Relaxed structures from a DFT study of these cases:
- tricarbonyl(trimethylenemethane)ruthenium adsorbed on a full inhibitor layer of 1,2-ethanedithiol (bound by ethanedithiol → C2H5S2* + ½ H2; 3.2 per nm²) on bare Ru(0001)
- the reaction Ru(tmm)(CO)3 → Ru(tmm)(CO)2* + CO* (Ru(tmm)(CO)3 = tricarbonyl(trimethylenemethane)ruthenium) at a full inhibitor layer of 1,2-ethanedithiol (bound by ethanedithiol → C2H5S2* + ½ H2; 3.2 per nm²) on bare Ru(0001)
- the reaction Ru(tmm)(CO)3 → C7H5O3Ru* + H* (by C-H scission; Ru(tmm)(CO)3 = tricarbonyl(trimethylenemethane)ruthenium) at a full inhibitor layer of 1,2-ethanedithiol (bound by ethanedithiol → C2H5S2* + ½ H2; 3.2 per nm²) on bare Ru(0001)
- the reaction [C2H5S2]* + Ru(tmm)(CO)3 → [C2H5S2]Ru(tmm)(CO)2* + CO (Ru(tmm)(CO)3 = tricarbonyl(trimethylenemethane)ruthenium) at a full inhibitor layer of 1,2-ethanedithiol (bound by ethanedithiol → C2H5S2* + ½ H2; 3.2 per nm²) on bare Ru(0001)
- tricarbonyl(trimethylenemethane)ruthenium adsorbed on a full inhibitor layer of 1,2-ethanedithiol (bound by ethanedithiol → C2H5S2* + ½ H2; 3.2 per nm²), less one molecule per cell, on bare Ru(0001)
- the reaction Ru(tmm)(CO)3 → Ru(tmm)(CO)2* + CO* (Ru(tmm)(CO)3 = tricarbonyl(trimethylenemethane)ruthenium) at a full inhibitor layer of 1,2-ethanedithiol (bound by ethanedithiol → C2H5S2* + ½ H2; 3.2 per nm²), less one molecule per cell, on bare Ru(0001)

They can include metastable forms and reference structures, such as a clean host or a free molecule. Learned potentials proposed many of the starting structures, and made any amorphous part.

A slab (C10H25Ru100S10), relaxed in r2SCAN+rVV10 with the first 50 atoms held:
145
Lattice="13.485 0 0 -6.7425 11.6784 0 0 0 25" pbc="T T F"
Ru 0 1.557 6
Ru 2.697 1.557 6
Ru 5.394 1.557 6
Ru 8.091 1.557 6
Ru 10.788 1.557 6
Ru -1.349 3.893 6
Ru 1.348 3.893 6
Ru 4.045 3.893 6
Ru 6.742 3.893 6
Ru 9.439 3.893 6
Ru -2.697 6.229 6
Ru 0 6.229 6
Ru 2.697 6.229 6
Ru 5.394 6.229 6
Ru 8.091 6.229 6
Ru -4.046 8.564 6
Ru -1.349 8.564 6
Ru 1.348 8.564 6
Ru 4.045 8.564 6
Ru 6.742 8.564 6
Ru -5.394 10.9 6
Ru -2.697 10.9 6
Ru 0 10.9 6
Ru 2.697 10.9 6
Ru 5.394 10.9 6
Ru 1.348 0.779 8.126
Ru 4.045 0.779 8.126
Ru 6.742 0.779 8.126
Ru 9.439 0.779 8.126
Ru 12.136 0.779 8.126
Ru 0 3.114 8.126
Ru 2.697 3.114 8.126
Ru 5.394 3.114 8.126
Ru 8.091 3.114 8.126
Ru 10.788 3.114 8.126
Ru -1.349 5.45 8.126
Ru 1.348 5.45 8.126
Ru 4.045 5.45 8.126
Ru 6.742 5.45 8.126
Ru 9.439 5.45 8.126
Ru -2.697 7.786 8.126
Ru 0 7.786 8.126
Ru 2.697 7.786 8.126
Ru 5.394 7.786 8.126
Ru 8.091 7.786 8.126
Ru -4.046 10.121 8.126
Ru -1.349 10.121 8.126
Ru 1.348 10.121 8.126
Ru 4.045 10.121 8.126
Ru 6.742 10.121 8.126
Ru 2.683 1.563 10.234
Ru 5.396 1.554 10.239
Ru 8.086 1.564 10.241
Ru 10.787 1.57 10.247
Ru -1.345 3.889 10.247
Ru 1.335 3.899 10.238
Ru 9.428 3.888 10.246
Ru 0.004 6.22 10.244
Ru -1.353 8.552 10.225
Ru 1.354 8.563 10.244
Ru 4.044 8.552 10.236
Ru 6.746 8.558 10.231
Ru -2.694 10.898 10.239
Ru 2.693 10.908 10.233
Ru 0.005 1.567 10.274
Ru 4.06 3.894 10.252
Ru 6.742 3.888 10.264
Ru -2.704 6.227 10.251
Ru 2.699 6.216 10.252
Ru 5.392 6.224 10.25
Ru 8.085 6.227 10.257
Ru -4.049 8.552 10.25
Ru -5.394 10.905 10.26
Ru 0.009 10.909 10.265
Ru 5.399 10.9 10.253
Ru 1.376 0.771 12.345
Ru 4.067 0.79 12.3
Ru 6.751 0.784 12.336
Ru 9.435 0.8 12.334
Ru 12.151 0.787 12.311
Ru 2.688 3.118 12.256
Ru 5.393 3.118 12.312
Ru 8.129 3.106 12.287
Ru 10.759 3.102 12.268
Ru -1.348 5.429 12.334
Ru 1.374 5.444 12.328
Ru 4.016 5.437 12.346
Ru 9.434 5.436 12.34
Ru -2.694 7.802 12.319
Ru -0.017 7.77 12.299
Ru 2.689 7.799 12.326
Ru 5.397 7.784 12.306
Ru 8.09 7.773 12.311
Ru -4.031 10.128 12.315
Ru -1.337 10.122 12.284
Ru 1.346 10.117 12.338
Ru 6.736 10.12 12.31
Ru 4.042 10.171 12.291
Ru 0.007 3.099 12.392
Ru 6.745 5.413 12.37
S 10.71 0.012 14.095
S 5.355 1.341 14.136
S -1.339 8.436 14.086
S 6.745 8.457 14.055
S -2.74 5.394 14.216
S 2.094 8.95 14.222
S -4.509 11.357 14.228
S 2.657 5.469 14.289
H 2.768 3.004 14.542
S 0.019 2.659 14.685
S 6.665 5.039 14.697
H -5.478 10.832 15.042
H 10.713 4.318 15.073
H 1.194 8.357 15.06
H -1.119 3.151 15.242
C 2.503 3.86 15.191
H 7.93 5.2 15.164
H 4.225 9.012 15.297
H -1.636 10.902 15.26
H 4.929 6.481 15.368
H -3.695 7.275 15.359
C 4.751 0.226 15.508
C -2.832 6.652 15.602
C 3.265 9.45 15.574
C 3.255 0.258 15.697
C 5.948 6.37 15.749
C -1.582 7.482 15.684
C 6.677 7.691 15.749
C 3.365 10.946 15.696
C 1.106 3.719 15.763
H -0.684 6.875 15.824
H 2.895 1.261 15.936
H 0.633 4.698 15.86
H 2.403 11.415 15.91
H 3.259 3.88 15.983
H 7.708 7.596 16.099
H 5.238 0.576 16.424
H 6.156 8.406 16.394
H -3.013 6.077 16.516
H -1.653 8.224 16.483
H 2.886 8.984 16.488
H 4.096 11.233 16.456
H -3.779 11.254 16.501
H 1.117 3.224 16.738
H 5.907 5.963 16.765

A slab (C17H31O3Ru101S10), relaxed in r2SCAN+rVV10 with the first 50 atoms held:
162
Lattice="13.485 0 0 -6.7425 11.6784 0 0 0 27.5" pbc="T T F"
Ru 0 1.557 6
Ru 2.697 1.557 6
Ru 5.394 1.557 6
Ru 8.091 1.557 6
Ru 10.788 1.557 6
Ru -1.349 3.893 6
Ru 1.348 3.893 6
Ru 4.045 3.893 6
Ru 6.742 3.893 6
Ru 9.439 3.893 6
Ru -2.697 6.229 6
Ru 0 6.229 6
Ru 2.697 6.229 6
Ru 5.394 6.229 6
Ru 8.091 6.229 6
Ru -4.046 8.564 6
Ru -1.349 8.564 6
Ru 1.348 8.564 6
Ru 4.045 8.564 6
Ru 6.742 8.564 6
Ru -5.394 10.9 6
Ru -2.697 10.9 6
Ru 0 10.9 6
Ru 2.697 10.9 6
Ru 5.394 10.9 6
Ru 1.348 0.779 8.126
Ru 4.045 0.779 8.126
Ru 6.742 0.779 8.126
Ru 9.439 0.779 8.126
Ru 12.136 0.779 8.126
Ru 0 3.114 8.126
Ru 2.697 3.114 8.126
Ru 5.394 3.114 8.126
Ru 8.091 3.114 8.126
Ru 10.788 3.114 8.126
Ru -1.349 5.45 8.126
Ru 1.348 5.45 8.126
Ru 4.045 5.45 8.126
Ru 6.742 5.45 8.126
Ru 9.439 5.45 8.126
Ru -2.697 7.786 8.126
Ru 0 7.786 8.126
Ru 2.697 7.786 8.126
Ru 5.394 7.786 8.126
Ru 8.091 7.786 8.126
Ru -4.046 10.121 8.126
Ru -1.349 10.121 8.126
Ru 1.348 10.121 8.126
Ru 4.045 10.121 8.126
Ru 6.742 10.121 8.126
Ru 2.683 1.565 10.227
Ru 5.399 1.556 10.234
Ru 10.786 1.572 10.245
Ru 1.345 3.892 10.24
Ru 9.437 3.881 10.236
Ru -2.701 6.221 10.24
Ru 0.003 6.216 10.24
Ru 5.38 6.215 10.242
Ru 4.042 8.533 10.243
Ru -4.046 8.554 10.239
Ru -1.351 8.555 10.22
Ru 1.358 8.559 10.243
Ru 6.742 8.551 10.225
Ru -2.698 10.893 10.232
Ru 2.692 10.902 10.229
Ru 5.402 10.894 10.238
Ru 0.006 1.564 10.254
Ru 8.087 1.578 10.269
Ru -1.348 3.879 10.256
Ru 4.05 3.908 10.27
Ru 6.747 3.887 10.265
Ru 2.697 6.214 10.26
Ru 8.09 6.206 10.251
Ru -5.394 10.904 10.253
Ru 0.004 10.913 10.259
Ru 9.451 0.747 12.298
Ru 12.145 0.74 12.298
Ru 1.374 0.775 12.329
Ru 4.053 0.783 12.283
Ru 6.717 0.781 12.328
Ru 2.679 3.099 12.264
Ru 5.387 3.092 12.306
Ru 10.785 3.083 12.278
Ru -1.345 5.431 12.325
Ru 1.346 5.43 12.308
Ru -2.697 7.8 12.294
Ru -0.017 7.766 12.287
Ru 5.422 7.802 12.311
Ru 8.105 7.769 12.295
Ru -4.04 10.125 12.309
Ru -1.339 10.121 12.284
Ru 1.351 10.107 12.317
Ru 6.733 10.104 12.293
Ru 4.047 10.159 12.262
Ru -0.011 3.081 12.381
Ru 6.714 5.443 12.355
Ru 9.478 5.448 12.355
Ru 2.686 7.812 12.351
Ru 8.152 3.035 12.543
Ru 3.99 5.416 12.644
H 8.095 4.692 13.298
S -1.353 8.478 14.053
S 6.808 8.457 14.074
S 10.856 0.124 14.154
S 5.269 1.307 14.156
S -2.703 5.459 14.247
S 2.045 9.056 14.24
S -4.572 11.343 14.22
S 5.526 5.43 14.286
S 2.354 5.583 14.352
C 8.225 2.498 14.454
H 8.353 1.425 14.618
S -0.042 2.595 14.686
H 2.633 3.166 14.666
H 1.069 8.505 15.016
H 4.903 9.664 14.989
H -5.56 10.818 15.006
H 5.601 4.341 15.1
H 10.566 4.398 15.113
H -1.27 2.863 15.203
H -3.806 7.364 15.166
C 2.269 3.998 15.293
H -1.747 10.886 15.302
H 4.406 7.196 15.428
C 4.227 10.414 15.392
C 4.646 0.217 15.532
H 8.359 5.172 15.462
C -2.956 6.783 15.532
C 3.151 0.271 15.696
C 7.836 3.082 15.7
C 5.34 6.681 15.654
C 6.499 7.638 15.732
C -1.743 7.653 15.687
C 2.88 9.837 15.71
C 0.851 3.781 15.782
H 0.297 4.72 15.804
H 2.796 1.283 15.901
H -0.856 7.091 15.986
H 7.43 7.15 16.018
H 2.962 4.095 16.135
H 2.184 10.596 16.073
C 7.979 4.439 16.163
H 4.657 10.862 16.289
H 5.125 0.579 16.446
H 6.282 8.441 16.44
H -1.927 8.455 16.407
H -3.216 6.26 16.454
H 2.965 9.041 16.456
H -3.907 11.292 16.51
H 7.431 1.14 16.601
H 5.23 6.102 16.575
C 7.444 2.209 16.79
H 0.826 3.339 16.78
H 7.238 4.818 16.862
Ru 9.384 3.109 17.255
C 11.015 4.077 17.331
H 6.659 2.562 17.455
O -1.496 4.667 17.553
C 10.241 1.464 17.689
O 10.711 0.477 18.06
C 8.769 3.602 18.967
O 8.411 3.883 20.022

A slab (C17H31O3Ru101S10), relaxed in r2SCAN+rVV10 with the first 50 atoms held:
162
Lattice="13.485 0 0 -6.7425 11.6784 0 0 0 27.5" pbc="T T F"
Ru 0 1.557 6
Ru 2.697 1.557 6
Ru 5.394 1.557 6
Ru 8.091 1.557 6
Ru 10.788 1.557 6
Ru -1.349 3.893 6
Ru 1.348 3.893 6
Ru 4.045 3.893 6
Ru 6.742 3.893 6
Ru 9.439 3.893 6
Ru -2.697 6.229 6
Ru 0 6.229 6
Ru 2.697 6.229 6
Ru 5.394 6.229 6
Ru 8.091 6.229 6
Ru -4.046 8.564 6
Ru -1.349 8.564 6
Ru 1.348 8.564 6
Ru 4.045 8.564 6
Ru 6.742 8.564 6
Ru -5.394 10.9 6
Ru -2.697 10.9 6
Ru 0 10.9 6
Ru 2.697 10.9 6
Ru 5.394 10.9 6
Ru 1.348 0.779 8.126
Ru 4.045 0.779 8.126
Ru 6.742 0.779 8.126
Ru 9.439 0.779 8.126
Ru 12.136 0.779 8.126
Ru 0 3.114 8.126
Ru 2.697 3.114 8.126
Ru 5.394 3.114 8.126
Ru 8.091 3.114 8.126
Ru 10.788 3.114 8.126
Ru -1.349 5.45 8.126
Ru 1.348 5.45 8.126
Ru 4.045 5.45 8.126
Ru 6.742 5.45 8.126
Ru 9.439 5.45 8.126
Ru -2.697 7.786 8.126
Ru 0 7.786 8.126
Ru 2.697 7.786 8.126
Ru 5.394 7.786 8.126
Ru 8.091 7.786 8.126
Ru -4.046 10.121 8.126
Ru -1.349 10.121 8.126
Ru 1.348 10.121 8.126
Ru 4.045 10.121 8.126
Ru 6.742 10.121 8.126
Ru 2.68 1.555 10.23
Ru 5.389 1.561 10.228
Ru 10.792 1.554 10.244
Ru -1.353 3.892 10.226
Ru 1.338 3.901 10.248
Ru 0.015 6.225 10.238
Ru 2.698 6.217 10.221
Ru 5.398 6.222 10.242
Ru -4.041 8.552 10.241
Ru -1.342 8.569 10.24
Ru 6.749 8.56 10.225
Ru -5.395 10.896 10.241
Ru -2.689 10.903 10.225
Ru 0.002 10.908 10.206
Ru 5.391 10.899 10.225
Ru -0.011 1.558 10.258
Ru 8.088 1.552 10.252
Ru 4.055 3.884 10.256
Ru 6.741 3.887 10.27
Ru 9.44 3.906 10.252
Ru -2.69 6.231 10.258
Ru 8.089 6.219 10.261
Ru 1.353 8.564 10.27
Ru 4.034 8.565 10.269
Ru 2.7 10.893 10.254
Ru 1.355 0.732 12.321
Ru 6.736 0.75 12.314
Ru 4.065 0.779 12.285
Ru 9.439 0.799 12.324
Ru -0.013 3.134 12.32
Ru 2.666 3.111 12.322
Ru 5.384 3.118 12.321
Ru 8.099 3.124 12.308
Ru 10.773 3.077 12.299
Ru 4.054 5.438 12.304
Ru -1.336 5.455 12.315
Ru 1.362 5.468 12.324
Ru -2.702 7.811 12.269
Ru -0.044 7.8 12.329
Ru 5.417 7.78 12.293
Ru 8.103 7.774 12.313
Ru -4.009 10.121 12.3
Ru -1.312 10.077 12.322
Ru 6.715 10.111 12.289
Ru 12.131 0.732 12.382
Ru 6.736 5.427 12.363
Ru 9.483 5.503 12.357
Ru 2.71 7.806 12.396
Ru 1.372 10.131 12.357
Ru 4.008 10.114 12.357
C 2.667 9.54 13.791
S 6.751 8.477 14.043
S 5.344 1.433 14.073
S 9.504 2.309 14.085
S 2.751 6.021 14.089
S 1.235 3.062 14.218
S -2.537 5.561 14.246
S -4.465 11.356 14.203
S -0.683 8.911 14.32
H -3.081 8.355 14.361
S 12.359 0.536 14.726
S 7.036 5.214 14.716
H 0.978 1.991 15.021
O 2.609 9.435 15.021
H -5.388 10.777 15.037
H 5.803 10.893 14.958
H 6.306 4.125 15.057
H -2.479 4.522 15.124
C -2.241 8.228 15.079
H 5.008 6.415 15.278
H -1.623 11.177 15.416
C 4.683 0.49 15.533
H 3.49 4.24 15.537
H 0.505 4.969 15.521
H 3.417 11.552 15.491
C 3.192 0.44 15.649
C 1.327 4.26 15.633
C 2.66 4.948 15.612
C -2.186 6.81 15.584
C 10.283 2.018 15.743
C 6.008 6.38 15.71
C 10.873 0.637 15.802
H 2.77 1.438 15.781
C 6.595 7.767 15.751
H 11.046 2.788 15.891
H -2.484 8.905 15.903
H -1.207 6.56 16
C 0.826 11.585 16.125
H 7.591 7.797 16.199
H -2.956 6.644 16.342
H 5.914 8.425 16.296
Ru 0.792 9.694 16.273
H 5.096 0.961 16.427
O 7.562 1.028 16.418
H 9.493 2.138 16.481
H 1.187 3.661 16.538
H 2.792 5.6 16.473
H 1.317 6.91 16.504
H -3.83 11.498 16.506
H 5.971 5.964 16.721
H 11.23 0.418 16.813
C 1.175 7.747 17.183
C -0.633 9.821 17.368
H 3.848 6.784 17.614
C 3.641 7.821 17.843
C 2.408 8.346 17.763
H 0.419 7.507 17.935
H 2.932 10.463 17.898
C 2.087 9.776 17.966
O -1.547 9.913 18.078
H 4.474 8.426 18.186
H 1.506 9.979 18.867

A slab (C16H31O2Ru101S10), relaxed in r2SCAN+rVV10 with the first 50 atoms held:
160
Lattice="13.485 0 0 -6.7425 11.6784 0 0 0 27.5" pbc="T T F"
Ru 0 1.557 6
Ru 2.697 1.557 6
Ru 5.394 1.557 6
Ru 8.091 1.557 6
Ru 10.788 1.557 6
Ru -1.349 3.893 6
Ru 1.348 3.893 6
Ru 4.045 3.893 6
Ru 6.742 3.893 6
Ru 9.439 3.893 6
Ru -2.697 6.229 6
Ru 0 6.229 6
Ru 2.697 6.229 6
Ru 5.394 6.229 6
Ru 8.091 6.229 6
Ru -4.046 8.564 6
Ru -1.349 8.564 6
Ru 1.348 8.564 6
Ru 4.045 8.564 6
Ru 6.742 8.564 6
Ru -5.394 10.9 6
Ru -2.697 10.9 6
Ru 0 10.9 6
Ru 2.697 10.9 6
Ru 5.394 10.9 6
Ru 1.348 0.779 8.126
Ru 4.045 0.779 8.126
Ru 6.742 0.779 8.126
Ru 9.439 0.779 8.126
Ru 12.136 0.779 8.126
Ru 0 3.114 8.126
Ru 2.697 3.114 8.126
Ru 5.394 3.114 8.126
Ru 8.091 3.114 8.126
Ru 10.788 3.114 8.126
Ru -1.349 5.45 8.126
Ru 1.348 5.45 8.126
Ru 4.045 5.45 8.126
Ru 6.742 5.45 8.126
Ru 9.439 5.45 8.126
Ru -2.697 7.786 8.126
Ru 0 7.786 8.126
Ru 2.697 7.786 8.126
Ru 5.394 7.786 8.126
Ru 8.091 7.786 8.126
Ru -4.046 10.121 8.126
Ru -1.349 10.121 8.126
Ru 1.348 10.121 8.126
Ru 4.045 10.121 8.126
Ru 6.742 10.121 8.126
Ru 2.683 1.555 10.229
Ru 5.393 1.559 10.232
Ru 10.787 1.555 10.245
Ru -1.353 3.893 10.229
Ru 1.337 3.901 10.246
Ru 0.01 6.232 10.25
Ru 2.697 6.216 10.227
Ru 5.398 6.227 10.246
Ru -4.045 8.557 10.245
Ru -1.338 8.566 10.247
Ru 6.745 8.557 10.228
Ru -5.397 10.898 10.243
Ru -2.682 10.903 10.233
Ru 0.013 10.903 10.244
Ru 2.7 10.892 10.238
Ru -0.011 1.561 10.258
Ru 8.093 1.551 10.256
Ru 4.055 3.886 10.253
Ru 6.738 3.888 10.268
Ru 9.439 3.905 10.25
Ru -2.691 6.233 10.26
Ru 8.086 6.223 10.261
Ru 1.344 8.559 10.267
Ru 4.039 8.56 10.256
Ru 5.385 10.899 10.25
Ru 1.356 0.739 12.321
Ru 4.066 0.787 12.291
Ru 6.739 0.753 12.328
Ru 9.438 0.766 12.336
Ru -0.01 3.139 12.323
Ru 2.668 3.114 12.32
Ru 5.381 3.128 12.321
Ru 8.095 3.13 12.308
Ru 10.77 3.079 12.302
Ru 4.049 5.446 12.304
Ru -1.338 5.454 12.324
Ru 1.363 5.472 12.323
Ru -2.703 7.812 12.272
Ru 2.705 7.828 12.318
Ru 5.396 7.792 12.303
Ru 8.096 7.778 12.315
Ru -4.011 10.131 12.299
Ru -1.312 10.086 12.335
Ru 1.4 10.137 12.295
Ru 3.999 10.124 12.278
Ru 6.719 10.123 12.29
Ru 12.136 0.736 12.384
Ru 6.735 5.43 12.365
Ru 9.474 5.498 12.352
Ru -0.027 7.813 12.352
S 6.741 8.494 14.045
S 5.354 1.455 14.075
S 9.483 2.298 14.072
S 2.738 6.061 14.084
S 1.257 3.07 14.208
S -2.59 5.523 14.227
H -3.174 8.298 14.173
S -4.461 11.374 14.201
S -0.76 8.897 14.376
S 12.351 0.563 14.723
S 6.995 5.222 14.723
H 1.006 1.996 15.007
C -2.382 8.208 14.967
H -5.38 10.791 15.042
H 5.855 10.928 14.958
H 6.241 4.146 15.053
H -2.569 4.509 15.136
H 4.984 6.458 15.261
H 2.616 8.296 15.297
H 3.375 11.542 15.342
H -1.636 11.207 15.421
C 4.678 0.523 15.534
H 0.491 4.924 15.536
C -2.39 6.818 15.544
C 3.186 0.471 15.648
C 1.345 4.254 15.636
H 3.504 4.303 15.564
C 2.654 4.989 15.619
C 10.826 0.589 15.749
C 10.232 1.971 15.736
C 5.976 6.404 15.712
H -2.74 8.928 15.707
H 2.763 1.47 15.77
C 6.595 7.777 15.757
H 10.989 2.738 15.922
H -1.472 6.589 16.087
H -3.247 6.688 16.211
H 0.847 6.771 16.178
H 7.599 7.779 16.19
C 2.506 8.854 16.217
H 5.949 8.454 16.323
H 5.088 0.994 16.43
H 3.219 9.65 16.391
H 9.429 2.062 16.464
H 1.23 3.638 16.534
H 2.758 5.654 16.478
C 0.655 11.324 16.458
H -3.837 11.535 16.508
O 7.611 0.778 16.555
Ru 0.357 9.482 16.603
H 5.916 5.983 16.72
H 11.133 0.305 16.76
C 0.802 7.352 17.088
C 1.865 8.274 17.348
C -1.265 9.678 17.507
H 0.258 6.926 17.923
O -2.213 9.825 18.156
C 1.577 9.206 18.405
H 2.283 10.006 18.597
H 1.009 8.866 19.262

A slab (C15H26O3Ru101S8), relaxed in r2SCAN+rVV10 with the first 50 atoms held:
153
Lattice="13.485 0 0 -6.7425 11.6784 0 0 0 27.5" pbc="T T F"
Ru 0 1.557 6
Ru 2.697 1.557 6
Ru 5.394 1.557 6
Ru 8.091 1.557 6
Ru 10.788 1.557 6
Ru -1.349 3.893 6
Ru 1.348 3.893 6
Ru 4.045 3.893 6
Ru 6.742 3.893 6
Ru 9.439 3.893 6
Ru -2.697 6.229 6
Ru 0 6.229 6
Ru 2.697 6.229 6
Ru 5.394 6.229 6
Ru 8.091 6.229 6
Ru -4.046 8.564 6
Ru -1.349 8.564 6
Ru 1.348 8.564 6
Ru 4.045 8.564 6
Ru 6.742 8.564 6
Ru -5.394 10.9 6
Ru -2.697 10.9 6
Ru 0 10.9 6
Ru 2.697 10.9 6
Ru 5.394 10.9 6
Ru 1.348 0.779 8.126
Ru 4.045 0.779 8.126
Ru 6.742 0.779 8.126
Ru 9.439 0.779 8.126
Ru 12.136 0.779 8.126
Ru 0 3.114 8.126
Ru 2.697 3.114 8.126
Ru 5.394 3.114 8.126
Ru 8.091 3.114 8.126
Ru 10.788 3.114 8.126
Ru -1.349 5.45 8.126
Ru 1.348 5.45 8.126
Ru 4.045 5.45 8.126
Ru 6.742 5.45 8.126
Ru 9.439 5.45 8.126
Ru -2.697 7.786 8.126
Ru 0 7.786 8.126
Ru 2.697 7.786 8.126
Ru 5.394 7.786 8.126
Ru 8.091 7.786 8.126
Ru -4.046 10.121 8.126
Ru -1.349 10.121 8.126
Ru 1.348 10.121 8.126
Ru 4.045 10.121 8.126
Ru 6.742 10.121 8.126
Ru 2.68 1.559 10.226
Ru 5.389 1.567 10.236
Ru 8.09 1.57 10.223
Ru 10.795 1.551 10.217
Ru 1.366 3.906 10.235
Ru 6.749 3.901 10.246
Ru 9.426 3.898 10.234
Ru -2.702 6.228 10.247
Ru 0.002 6.216 10.248
Ru 8.083 6.235 10.247
Ru -4.039 8.552 10.25
Ru -1.352 8.562 10.22
Ru 1.348 8.567 10.241
Ru 4.042 8.562 10.242
Ru 6.742 8.561 10.221
Ru -2.682 10.88 10.245
Ru 2.688 10.902 10.233
Ru 0.009 1.581 10.283
Ru -1.315 3.885 10.27
Ru 4.037 3.9 10.256
Ru 2.702 6.211 10.259
Ru 5.371 6.202 10.283
Ru -5.403 10.899 10.256
Ru -0.017 10.884 10.255
Ru 5.396 10.905 10.255
Ru 1.351 0.773 12.341
Ru 4.07 0.771 12.268
Ru 6.775 0.818 12.28
Ru 9.421 0.803 12.278
Ru 12.142 0.771 12.311
Ru 5.454 3.098 12.304
Ru 8.092 3.123 12.265
Ru 10.779 3.122 12.272
Ru -1.337 5.436 12.342
Ru 9.447 5.455 12.319
Ru -2.692 7.795 12.323
Ru 0.005 7.773 12.285
Ru 2.698 7.808 12.289
Ru 5.392 7.781 12.291
Ru 8.09 7.784 12.309
Ru -4.069 10.127 12.31
Ru 1.373 10.14 12.314
Ru 4.013 10.14 12.319
Ru 6.715 10.137 12.302
Ru 0.072 3.114 12.439
Ru 2.714 3.063 12.354
Ru 1.309 5.448 12.374
Ru 6.775 5.438 12.358
Ru 4.033 5.423 12.513
Ru -1.351 10.141 12.452
C 4.082 3.605 13.899
C 2.546 6.311 13.857
S 5.384 0.151 14.038
S 10.715 1.502 14
S 6.71 8.513 14.02
S -1.295 8.339 14.085
S -2.755 5.41 14.233
S 2.597 10.281 14.269
S -4.593 11.216 14.274
O 5.104 3.057 14.419
O 2.581 7.459 14.38
C -0.063 2.759 14.595
H 0.005 1.68 14.732
Ru 2.539 4.526 14.75
S 7.137 5.303 14.725
H -1.085 3.073 14.793
H 6.341 4.23 15.006
H -5.573 10.571 14.97
H 10.656 4.343 15.082
H 2.502 9.238 15.13
H 8.225 0.478 15.256
H -0.16 5.328 15.341
H 5.088 6.442 15.258
H -3.823 7.272 15.268
C 0.817 3.442 15.552
C -2.952 6.69 15.577
C 2.366 11.592 15.562
C 4.577 0.212 15.699
C 10.309 0.812 15.683
H 2.209 1.826 15.719
C 6.08 6.45 15.71
C -1.742 7.569 15.73
C 6.609 7.856 15.746
H -3.248 10.03 15.836
C -3.441 11.101 15.769
H 4.432 1.278 15.873
C 0.612 4.804 15.891
H 11.203 0.288 16.025
C 1.973 2.815 16.092
H -0.857 7.041 16.079
H 7.605 7.932 16.188
H 10.104 1.66 16.339
C 3.278 5.156 16.325
H 5.915 8.503 16.289
H -1.948 8.397 16.413
H -1.44 11.496 16.416
H -3.176 6.127 16.487
H 2.166 11.05 16.491
H -4.047 11.424 16.618
H 6.035 6.031 16.717
H 0.844 5.173 16.884
H 2.291 3.029 17.107
O 3.649 5.524 17.359
